First-principles data

formula, method, remark, migration energy of the Cr–vacancy pair on Au sites along [-111] [eV]
chromium impurity diffusion along the Σ7 [-111](321) STGB of FCC gold, RPBE, the same calculation in r2SCAN missed its lab check, 0.48